Computed values

According to HSE06, v_Sn⁰ in Ta3V4Sn [P4/mmm, tetragonal] (32-site supercell) has an average DOS within approximately ±0.4 eV of the Fermi level of 0.857 states/eV per atom.